Computed values

With GGA-PBE, we obtain for Ti6ZnSn (space group P-6m2) (+0.5% biaxial strain in the (11-20) plane) a volume of 17.4 Å³ per atom.